Task: estimate the Meep, on r2SCAN result for Ta4N5 (space group I4/m).
Answer: wire-grid extinction ratio at 365 nm 13.3 dB and wire-grid transmittance at 365 nm 60 %